Computed values

| Formula | Symmetry | System | Theory | Remark | Electron effective mass [m_e] |
|---|---|---|---|---|---|
| SnPbO3 | Amm2, orthorhombic | -3.6% (001) biaxial strain | AM05 | - | 0.26 |
| NiBrI | R3m, rhombohedral | - | PBE+D3(BJ) | doubtful: the gap is so narrow that the bands may be inverted | 1.74 |
| CdZn2S3 | P3m1, trigonal | -1.2% [1-100] uniaxial strain | RPBE | - | 0.17 |
| ordered Ge0.5Si0.5N | P3m1, trigonal | - | PBE+D3(BJ) | - | 0.51 |
| Zn7SSe6 | Imm2, orthorhombic | - | PBEsol | - | 0.10 |
| P2O3 | Fd-3m | - | r²SCAN+D4 | - | 2.69 |
| Al3PAs2 | Imm2, orthorhombic | - | LDA | doubtful | 0.34 |
| CdZnNbVO7 | P1 | -3% biaxial strain in the (001) plane | PBEsol | - | 1.97 |
| ordered GeHf0.5Zr0.5O3 | P4/mmm, tetragonal | - | PBE | doubtful | 0.29 |
| PbMgI4 | R-3m, rhombohedral | - | LDA | - | 0.66 |
| Ti3Pt3Ge2Si | C222 | - | PBEsol | - | 0.55 |
| C11Si | Cm | - | r2SCAN | - | 0.61 |
| RbLiMgF4 | P4/mmm | at 8 GPa | PBE | - | 0.58 |
| CuBiF4 | R-3m, rhombohedral | external pressure of 10 GPa | PBE | - | 1.02 |
| ordered Al0.5Ga0.5N | P3m1, trigonal | - | PBE | - | 0.23 |
| ZrSnO4 | Pnc2 | on the lattice of TiSnO4 | rSCAN | - | 0.62 |